* NbRuMo2 (Imm2): optB88-vdW density of states within about 0.2 eV of the Fermi level 1.011 states/eV per atom, mean Fermi velocity 3.821 10⁵ m/s
* BaAu4ZnIn (I-4m2): GAM energy of formation -0.3 eV/atom
* Cs4CuBr3 (Cmmm): r2SCAN meta-GGA highest zone-centre vibration of the computed cell 79.44 cm⁻¹
* BiGaTeO6 (P312): r2SCAN+D3(BJ) energy of formation -1.5 eV/atom